iridium tungsten selenide IrWSe₅ (space group P1̄)
functional: r2SCAN+rVV10
calculated density: 8.74 g/cm³
ΔE vs. competing phases: 70 meV atom⁻¹
cohesive energy of the solid: 4.60 eV/atom
N(EF): 0.29 per eV per atom

MnRu₃ intermetallic (space group Pm3̄m)
functional: r²SCAN
calculated density: 10.93 g/cm³
ΔE vs. competing phases: 98 meV atom⁻¹
cohesive energy of the solid: 5.49 eV/atom
N(EF): 1.04 per eV per atom